1. Cs2H2SiP4O14 in P-1: r2SCAN ΔE(VB1–VB2) 0.10 eV